DFT results

compound; space group; case; lab value; theory; remark; surface energy per unit area [J/m2]
Hf2Au3; P4/nmm; (101) surface, 10.2 Å film; -; r2SCAN; -; 2.02
Co4Pt5Ni; P4/mmm, No. 123; (1 1 0)-oriented surface, 5.7 Å slab; -; EAM (force field); -; 2.53
Hf3Si; Pm-3m, No. 221; (1 1 1)-oriented surface, 12.2 Å slab; -; HSE06; doubtful: it includes the strain energy of another functional's geometry; 1.73
FeCo4Ni; P3m1, No. 156; (11-20)-oriented surface, 7.4 Å slab; -; r2SCAN; doubtful: the cells may differ in a second way, such as a distortion that only some of them made, so their differences needn't come from the stated change; 2.34
ZnSe; Pmmn; (100) surface, 8.0 Å film; ZnSe (F-43m): surface energy 0.6 J/m² ((110) face, fracture energy, fracture experiments); SCAN+rVV10; doubtful: it includes the strain energy of another functional's geometry; 0.45
Mn2Ge; I4/mmm; (001) surface, 12.3 Å film; -; HSE06; doubtful: it includes the strain energy of another functional's geometry; 0.67
Ba2SrAg; R3m, No. 160; (11-20)-oriented surface, 9.0 Å slab; -; HSE06; doubtful: it includes the strain energy of another functional's geometry; 0.36
RhNi4Cu4; I4/mmm, No. 139; (1 0 0)-oriented surface, 7.6 Å slab; -; PET-OMat-S (machine-learned potential); -; 2.01
IrGe; Pnma, No. 62; (1 1 0)-oriented surface, 7.5 Å slab; -; PBEsol; -; 1.96
Ti2AgAl3; Cmmm, No. 65; (0 1 0)-oriented surface, 6.2 Å slab; -; PBEsol; -; 2.05
MgAg3In3; R-3; (10-11) surface, 12.7 Å film; -; optPBE-vdW; doubtful: it includes the strain energy of another functional's geometry; 0.70
SnGeSeTe; Cc; (010) surface, 12.6 Å film; -; HISS; doubtful: it includes the strain energy of another functional's geometry; 0.16
TaRhP; Pnma, No. 62; (0 0 1)-oriented surface, 7.1 Å slab; -; r2SCAN; -; 2.21
RuRhPt2Al4; P4mm; (110) surface, 8.7 Å film; -; PBEsol; -; 1.68
Zr4NiGe; I422, No. 97; (1 0 0)-oriented surface, 6.5 Å slab; -; r2SCAN; -; 2.09
BaGaAl; P-6m2, No. 187; (11-20)-oriented surface, 4.4 Å slab; -; SCAN+rVV10; doubtful: it includes the strain energy of another functional's geometry; 0.84
Ti4GaC2S; P-6m2, No. 187; (11-20)-oriented surface, 6.2 Å slab; -; LDA; doubtful: it includes the strain energy of another functional's geometry; 2.71
TaIr5; Cmmm, No. 65; (0 1 0)-oriented surface, 11.6 Å slab; -; HSE03; doubtful: it includes the strain energy of another functional's geometry; 2.96
YZr2N3; I4/mmm; (001) surface, 13.9 Å film; -; PBEsol; -; 1.71
Mg6Ir2Rh; P-3m1; (10-10) surface, 7.8 Å film; -; HSE06; doubtful: it includes the strain energy of another functional's geometry; 1.62
Ca2V2O7; C2/m, No. 12; (1 1 0)-oriented surface, 5.6 Å slab; -; PBEsol; -; 0.58
Mn2TiS4; C2/m, No. 12; (0 1 0)-oriented surface, 8.2 Å slab; -; LDA; doubtful: it includes the strain energy of another functional's geometry; 1.03
Ga4N2PAs; Cm, No. 8; (0 1 0)-oriented surface, 3.5 Å slab; -; HSE06; doubtful: it includes the strain energy of another functional's geometry; 0.13
Rh4Cu; I4/m, No. 87; (1 1 0)-oriented surface, 12.6 Å slab; -; OFR2; doubtful: it includes the strain energy of another functional's geometry; 2.74
Ti2MoC3; Pnma; (001) surface, 4.6 Å film; -; PET-OMat-S (machine-learned potential); -; 3.19
PdNi2Zn3; P4/mmm, No. 123; (1 1 0)-oriented surface, 5.9 Å slab; -; SevenNet-l3i5 (machine-learned potential); -; 1.34
Zr4InGeN2; P-6m2, No. 187; (11-20)-oriented surface, 8.1 Å slab; -; HSE06; doubtful: it includes the strain energy of another functional's geometry; 1.72
V2Ti2O7; P-1, No. 2; (0 1 0)-oriented surface, 5.0 Å slab; -; LDA; doubtful: it includes the strain energy of another functional's geometry; 1.08
Co7Ge3; C2/m; (110) surface, 14.3 Å film; -; HSE06; doubtful: it includes the strain energy of another functional's geometry; 0.90
Ca2Hf3O8; C2/m, No. 12; (1 0 0)-oriented surface, 5.2 Å slab; -; r2SCAN; -; 0.86
InTeS; Cmcm, No. 63; (0 0 1)-oriented surface, 14.2 Å slab; -; HSE06; doubtful: it includes the strain energy of another functional's geometry; 0.17
Mg2HgSe3; Cc, No. 9; (0 1 0)-oriented surface, 19.1 Å slab; -; rev-vdW-DF2; doubtful: it includes the strain energy of another functional's geometry; 0.44